Ca7CuZn8O16 (Pmn2_1, orthorhombic) by r²SCANh -> density 4.94 g/cm³, energy above competing phases 68 meV/atom
alpha-Zn2SiO4 by r2SCAN -> density 4.26 g/cm³, energy above competing phases -33 meV/atom, cohesive energy 4.97 eV/atom [experiment: density 4 g/cm³ (willemite, specific gravity)]
NH4Mg3AlSi3O10(OH)2 (P2_1, monoclinic) by r2SCAN -> density 2.59 g/cm³, energy above competing phases -14 meV/atom, cohesive energy 5.27 eV/atom
YCr4C4 (I4/m, tetragonal) by r2SCAN -> density 5.89 g/cm³, energy above competing phases -40 meV/atom, cohesive energy 5.57 eV/atom, states at Fermi level 0.55 per eV per atom
KPt4CdB2 (I-42m) by r2SCAN -> density 9.93 g/cm³, energy above competing phases 57 meV/atom, cohesive energy 4.99 eV/atom, states at Fermi level 0.41 per eV per atom
NdCu3Ni4O12 (Immm) by r2SCAN -> density 6.32 g/cm³, energy above competing phases 114 meV/atom, states at Fermi level 0.27 per eV per atom
Zr4BN (Imma, orthorhombic) by PBEsol -> density 6.31 g/cm³, energy above competing phases 80 meV/atom, states at Fermi level 0.34 per eV per atom
Sr4La2Bi2Mg3NiTa4O24 (P-1) by r2SCAN -> density 7.52 g/cm³, cohesive energy 6.20 eV/atom
Ba16AuZr3O24 (P-1, triclinic) by r²SCAN0 -> density 6.37 g/cm³, energy above competing phases 74 meV/atom
Zn2Be4SeS5 (Cm) by r²SCAN+rVV10 -> density 3.44 g/cm³, cohesive energy 4.17 eV/atom
Mn7Ni2Al7 (Pmm2) by r2SCAN -> density 5.37 g/cm³, energy above competing phases 67 meV/atom, cohesive energy 3.88 eV/atom, states at Fermi level 0.43 per eV per atom
TlYO2 (R-3m, rhombohedral) by r2SCAN -> density 7.99 g/cm³, energy above competing phases 101 meV/atom, cohesive energy 5.53 eV/atom
AcN2 (P3_121, trigonal) by r2SCAN -> density 8.79 g/cm³, energy above competing phases -67 meV/atom, cohesive energy 5.30 eV/atom, states at Fermi level 0.49 per eV per atom
Zn4TiMo3O12 (Cm, monoclinic) by r2SCAN -> density 5.98 g/cm³, energy above competing phases 24 meV/atom, cohesive energy 5.18 eV/atom
Pb3O5 (Cmce, orthorhombic) by r2SCAN -> density 9.55 g/cm³, energy above competing phases 53 meV/atom, cohesive energy 3.83 eV/atom
CuGeSbTe (R-3m, rhombohedral) by r²SCAN+rVV10 -> density 6.05 g/cm³, energy above competing phases 119 meV/atom, cohesive energy 3.31 eV/atom, states at Fermi level 0.24 per eV per atom
Ba2Mg4Mn2Rh3Pd4 (Cm, monoclinic) by r²SCAN+rVV10 -> density 6.60 g/cm³, energy above competing phases 60 meV/atom, cohesive energy 4.09 eV/atom, states at Fermi level 0.46 per eV per atom
Mg5PtV12O36 (C2/m, monoclinic) by r2SCAN -> density 4.18 g/cm³, energy above competing phases 29 meV/atom, cohesive energy 5.74 eV/atom
BaFe7Sc15InS32 (Cm, monoclinic) by r2SCAN -> density 3.26 g/cm³, energy above competing phases 63 meV/atom, cohesive energy 5.11 eV/atom
W4C3O2 (R-3m, rhombohedral) by r2SCAN -> density 13.52 g/cm³, energy above competing phases 16 meV/atom, cohesive energy 7.51 eV/atom, states at Fermi level 0.09 per eV per atom
Zr5CSb3 (P6_3/mcm, hexagonal) by r2SCAN -> density 7.70 g/cm³, energy above competing phases -11 meV/atom, cohesive energy 5.74 eV/atom, states at Fermi level 0.69 per eV per atom
CsIn2AsSe2 (P-4m2, tetragonal) by r²SCAN+rVV10 -> density 5.28 g/cm³, energy above competing phases 34 meV/atom, cohesive energy 3.28 eV/atom
AlSi29C29N (Cm, monoclinic) by r2SCAN -> density 3.22 g/cm³, energy above competing phases 26 meV/atom, cohesive energy 6.39 eV/atom
Rb2AgPbBiTe4 (P3m1) by r²SCAN+rVV10 -> density 6.14 g/cm³, energy above competing phases 14 meV/atom, cohesive energy 2.94 eV/atom, states at Fermi level 0.01 per eV per atom